DFT-HSE06 predicts that Ag$_5$S$_2$Cl (space group C2/m, no. 12) has an average S-site bond length (5 nearest neighbors) of 2.481 angstrom.